First-principles data

Q: What does r²SCAN+rVV10 give for the reaction MoOCl4 → MoCl4* + O* on Ru(0001)-(2×2)-O (0.25 ML, hcp sites) (1.01 nm² periodic slab model) (remark: this method missed its lab check on barriers; a higher saddle may lie on the way)?
A: The transition-state energy relative to the adsorbed state is 0.67 eV and the TS energy relative to separated reactants is -2.85 eV.